[r²SCAN+D3(BJ)] CsAlTe₂ in C2/c, #15: effective mass of electrons = 0.71 m0
[HSE06] Ca2Hg2SiGe in P-6m2: computed E_gap = 0.00 eV
[r²SCAN] Sn₂CN₄ in Aea2, #41: mean atomic volume = 19.0 Å3/atom
[r²SCAN] Mg5ZnO6 in R32: κl,avg (300 K) = 27.46 W/m·K, phonon thermal conductivity perpendicular to the c-axis at 300 K = 20.91 W/m·K, c-axis κ_lat at 300 K = 40.57 W/m·K, direction-averaged lattice contribution to the thermal conductivity at 300 K with every element isotopically pure = 28.38 W/m·K